DFT results

When a (010)-oriented surface of RbCdZrF7 (Cmcm, No. 63) (outermost layer half a layer of Rb, subsurface F) is calculated with r²SCAN, the filled surface states above valence top is 0.11 eV, the empty surface states below conduction bottom is 0.44 eV and the tensile surface stress averaged over directions is 0.6 N/m.
When a (110)-oriented surface of rutile-type nickel difluoride (outermost layer F, subsurface Ni2F2) is calculated with r²SCAN+U, the filled surface states above valence top is 0.85 eV, the empty surface states below conduction bottom is 0.77 eV and the tensile surface stress averaged over directions is 0.5 N/m.
We ran r²SCAN+rVV10 on the (102) surface of BaCuTaSe4 (P21/m) (ending in Se (out of 3 Se) over Cu, Ta, Ba, Se, 2 Se (out of 3 Se) and 3 Se) and found that its filled surface states above valence top is 0.39 eV and its tensile surface stress averaged over directions is 0.5 N/m.
When a (21-30)-oriented surface of Cs2NaC6N9 (P6_3/m, No. 176) (outermost layer 0.5 N (out of NaN), subsurface C, 2 N (out of CN2), C, half a layer of N, Cs, C (out of CN2), N, NaN0.5 (out of NaN) and N) is calculated with r²SCAN, the filled surface states above valence top is 0.77 eV and the tensile surface stress averaged over directions is -0.1 N/m.
We ran r²SCAN+rVV10 on the (101) surface of Cs2ReO3Cl3 (Pnma) (ending in 2 Cl over CsCl) and found that its filled surface states above valence top is 0.63 eV, its empty surface states below conduction bottom is 0.17 eV and its tensile surface stress averaged over directions is 0.0 N/m.
We ran r²SCAN+rVV10 on a (10-1)-oriented surface of Na3HoCl6 (P2_1/c, No. 14) (outermost layer Cl, subsurface Cl) (remark: 4f levels left out) and found that its filled surface states above valence top is 0.38 eV and its tensile surface stress averaged over directions is 0.0 N/m.
When a (010)-oriented surface of C5H9CdClN2S3 (P-1, No. 2) (outermost layer S, subsurface C, H, H and H) is calculated with r²SCAN+rVV10, the filled surface states above valence top is 0.67 eV and the tensile surface stress averaged over directions is 0.1 N/m.
We ran r²SCAN on a (100)-oriented surface of rocksalt caesium fluoride (outermost layer CsF, subsurface CsF) and found that its filled surface states above valence top is 0.20 eV and its tensile surface stress averaged over directions is 0.4 N/m.
We ran r²SCAN on a (010)-oriented surface of Ba2TiOF6 (Cc, No. 9) (outermost layer F, subsurface BaF) and found that its filled surface states above valence top is 0.20 eV and its tensile surface stress averaged over directions is 0.4 N/m.
We ran r²SCAN on a (110)-oriented surface of BaAl4O7 (C2/c, No. 15) (outermost layer AlO, subsurface O) and found that its filled surface states above valence top is 0.29 eV, its empty surface states below conduction bottom is 0.51 eV and its tensile surface stress averaged over directions is 0.5 N/m.
We ran r²SCAN on the (10-1) surface of α-Cu2P2O7 (C2/c) (ending in O over O (out of CuO), O (out of PO), P (out of PO), Cu (out of CuO) and O) and found that its filled surface states above valence top is 0.27 eV, its empty surface states below conduction bottom is 0.15 eV and its tensile surface stress averaged over directions is 0.5 N/m.
We ran r²SCAN on a (001)-oriented surface of cesium fluorosulfonate (CsSO3F) (P2_1/c, No. 14) (outermost layer OF, subsurface 2 O) and found that its filled surface states above valence top is 0.11 eV and its tensile surface stress averaged over directions is 0.1 N/m.
When a (112)-oriented surface of CaZr(AsO4)2 (I-4m2, No. 119) (outermost layer 2 O, subsurface O) is calculated with r²SCAN, the filled surface states above valence top is 0.90 eV, the empty surface states below conduction bottom is 0.32 eV and the tensile surface stress averaged over directions is -0.8 N/m.
When a (103)-oriented surface of Ba3Fe2O6 (I4/mmm, No. 139) (outermost layer Ba, subsurface O) is calculated with r²SCAN+U, the filled surface states above valence top is 0.13 eV and the tensile surface stress averaged over directions is 1.0 N/m.
When a (310)-oriented surface of La2CrO6 (C2/c, No. 15) (outermost layer O, subsurface 4 O) is calculated with r²SCAN, the filled surface states above valence top is 0.31 eV and the tensile surface stress averaged over directions is 1.8 N/m.
When a (101)-oriented surface of strontium copper borate (SrCu2(BO3)2) (I4/mcm, No. 140) (outermost layer O, subsurface Cu) is calculated with r²SCAN, the filled surface states above valence top is 0.10 eV, the empty surface states below conduction bottom is 0.45 eV and the tensile surface stress averaged over directions is 0.0 N/m.
When a (100)-oriented surface of BaCaV2O7 (Pnma, No. 62) (outermost layer O, subsurface Ba) is calculated with r²SCAN, the filled surface states above valence top is 0.64 eV and the tensile surface stress averaged over directions is 0.6 N/m.
When a (101)-oriented surface of Mg2OS (Pmmn, No. 59) (outermost layer S, subsurface MgO) is calculated with r²SCAN, the filled surface states above valence top is 0.11 eV, the empty surface states below conduction bottom is 0.66 eV and the tensile surface stress averaged over directions is 0.9 N/m.
We ran r²SCAN on a (110)-oriented surface of YGaF6 (Fm-3m, No. 225) (outermost layer 2 F, subsurface YGaF2) and found that its filled surface states above valence top is 3.07 eV, its empty surface states below conduction bottom is 0.82 eV and its tensile surface stress averaged over directions is 0.0 N/m.
When a (0001)-oriented surface of LaInTeO6 (P312, No. 149) (outermost layer half a layer of La, subsurface 3 O) is calculated with r²SCAN, the filled surface states above valence top is 0.34 eV and the tensile surface stress averaged over directions is -1.5 N/m.
When a (102)-oriented surface of Ba4Zr3O10 (I4/mmm, No. 139) (outermost layer ZrO2, subsurface BaO, BaO, ZrO2 and BaO) is calculated with r²SCAN, the filled surface states above valence top is 1.46 eV, the empty surface states below conduction bottom is 1.09 eV and the tensile surface stress averaged over directions is 0.3 N/m.
When a (110)-oriented surface of cubic rubidium hexafluorotitanate(IV) (Fm-3m, No. 225) (outermost layer 2 F, subsurface Rb2TiF2) is calculated with r²SCAN, the filled surface states above valence top is 0.33 eV and the tensile surface stress averaged over directions is 0.0 N/m.
We ran r²SCAN on a (010)-oriented surface of Pr3AsS5Cl2 (Cc, No. 9) (outermost layer half a layer of S, subsurface 2 Cl, As, 3 Pr, half a layer of S and 3 S) (remark: 4f levels left out) and found that its filled surface states above valence top is 0.25 eV, its empty surface states below conduction bottom is 0.27 eV and its tensile surface stress averaged over directions is 0.6 N/m.
We ran r²SCAN+U on the (100) surface of Fe(SeO3)F (P21/c) (ending in O over Se) and found that its filled surface states above valence top is 0.62 eV and its tensile surface stress averaged over directions is 0.3 N/m.
We ran r²SCAN on a (210)-oriented surface of cubic perovskite AgZnF3 (outermost layer AgF, subsurface ZnF2 and, on the other side, outermost layer ZnF2, subsurface AgF) and found that its filled surface states above valence top is 0.85 eV and its mean tensile surface stress averaged over directions is 1.1 N/m.
When a (110)-oriented surface of Ba2NbWO6 (Fm-3m, No. 225) (outermost layer half a layer of O, subsurface Ba2NbWO2) is calculated with r²SCAN+U, the filled surface states above valence top is 0.15 eV and the tensile surface stress averaged over directions is 0.7 N/m.
We ran r²SCAN on a (010)-oriented surface of Mg3Nb2O8 (Cmce, No. 64) (outermost layer O, subsurface MgNb) and found that its filled surface states above valence top is 0.86 eV and its tensile surface stress averaged over directions is -0.7 N/m.
When a (110)-oriented surface of half-Heusler titanium cobalt antimonide (F-43m, No. 216) (outermost layer TiCoSb, subsurface TiCoSb) is calculated with r²SCAN, the filled surface states above valence top is 0.15 eV, the empty surface states below conduction bottom is 0.66 eV and the tensile surface stress averaged over directions is 1.4 N/m.
We ran r²SCAN on a (100)-oriented surface of PbCl2-type calcium difluoride (outermost layer F, subsurface F and 2 Ca) and found that its filled surface states above valence top is 0.37 eV, its empty surface states below conduction bottom is 1.19 eV and its tensile surface stress averaged over directions is 1.8 N/m.
When a (30-2)-oriented surface of SrZrSi2O7 (P2_1/c, No. 14) (outermost layer SrZrSiO4, subsurface O) is calculated with r²SCAN, the filled surface states above valence top is 0.78 eV, the empty surface states below conduction bottom is 1.90 eV and the tensile surface stress averaged over directions is -0.7 N/m.
We ran r²SCAN+rVV10 on the (201) surface of HfGe2F8 (C2/m) (ending in Ge over 2 F and F) and found that its filled surface states above valence top is 0.14 eV and its tensile surface stress averaged over directions is 0.3 N/m.
We ran r²SCAN+rVV10 on the (110) surface of Dy2CdS4 (Fd-3m) (ending in half a plane of Dy over S) (remark: 4f levels left out) and found that its filled surface states above valence top is 0.67 eV and its tensile surface stress averaged over directions is 0.2 N/m.